Simulation summary

| Compound | Space group | Case | Method | Remark | V/N [Å3/atom] |
|---|---|---|---|---|---|
| tetragonal TiCo2Ta | P4/mmm, #123 | - | EAM (force field) | - | 14 |
| SrPbRu2O6 | I-42m | - | PBE | - | 13 |
| monoclinic ordered In0.125Al0.875N | Cm, #8 | - | MACE-MPA-0 (machine-learned potential) | - | 11 |
| tetragonal InAl2Bi3 | I-4m2, #119 | - | PBE | - | 36 |
| monoclinic InGa3As2Sb2 | Pm, #6 | under biaxial strain of -2% in the (001) plane | PBE | - | 28 |
| triclinic Sn2Si7C | P1, #1 | under biaxial strain of +1.2% in the (001) plane | SevenNet-l3i5 (machine-learned potential) | doubtful: it relaxed to a cell whose proportions differ from the given one's by over 8% | 21 |
| tetragonal KBa4P3O | I4/mcm, #140 | - | PBE | - | 30 |
| SrTi2ZrO6 | P4/mmm | at 8 GPa | r²SCAN | - | 11 |
| orthorhombic La3Co4Ge4 | Immm, #71 | - | PBE | - | 19 |
| tetragonal AgCuIn | I4mm, #107 | +1% axial strain in the [001] direction | PBEsol | - | 16 |
| rhombohedral ordered Cd0.5Zn0.5Se | R3m, #160 | - | CHGNet 0.3.0 (machine-learned potential) | - | 27 |
| orthorhombic TaRuP2 | Pmm2, #25 | - | PBE | - | 15 |
| In3Ga2Sb5 | R3m | -0.75% biaxial strain in the (0001) plane | LDA | - | 31 |
| orthorhombic FePtNi2 | Pmmm, #47 | under biaxial strain of +2.4% in the (001) plane | EAM (force field) | - | 12 |
| rhombohedral GaBP2 | R3m, #160 | at 4.5 gigapascals | PBEsol | - | 15 |
| rhombohedral Sc2InGaO6 | R3, #146 | -1.5% axial strain in the [1-100] direction | r²SCAN | - | 11 |